crystal; functional; shortest bond from adsorbate N to surface Mo [Å]; N-H bond length within the adsorbate [Å]; N-N bond length within the adsorbate [Å]
NH2NH adsorbed on the Mo(321) surface; rev-vdW-DF2; 2.17; 1.03; 1.46